1. BaHg₂As₂ (space group I4/mmm), +2.4% strain along [110], no Poisson relaxation: GGA-PBEsol density of states within about 0.2 eV of the Fermi level 0.401 states/eV per atom, energy relative to the unstrained cell 2.642 meV/atom, uniaxial stress, positive in tension 1.427 GPa
2. Y₂TlP₃ (space group P6̄m2): PET-OMAD-S (machine-learned potential) formation energy -0.80 eV per atom